crystal & space group & case & theory & E$_{vac}$ − E$_{F}$ [eV] \\
\hline
B2 TiCo(1 1 1) slab & Pm$\bar{3}$m & - & DFT (r2SCAN) & 3.62 \\
Ni$_{5}$B$_{2}$(1 1 $\bar{1}$) slab & C2/c & no spin & DFT (r2SCAN) & 4.85 \\
HoZr$_{3}$Ir$_{2}$(1 1 0) slab & Fd$\bar{3}$m & - & DFT (r2SCAN) & 3.61 \\
PdS & R-3m & (0001) surface & vdW-DF-cx & 5.71 \\
Sc$_{4}$GaS$_{2}$(0 2 3) slab & Cmcm & - & r²SCAN+rVV10 & 3.42 \\
TmCu2Ge2 & No. 139 & (112) surface plane & DFT (r2SCAN) & 4.44 \\
Mn$_{3}$Pt(10$\bar{1}$0) slab & P6$_{3}$/mmc & - & DFT (r2SCAN) & 4.26 \\
B20 RuGe(1 0 0) slab & - & - & DFT (r2SCAN) & 4.60 \\